Simulation summary

- Ga3AlSe2S2 (space group Pm): r²SCAN (remark: doubtful: it includes the strain energy of another functional's geometry) mixing enthalpy with respect to P2/m Ga2SeS and P2/m Al2SeS -12.67 meV/atom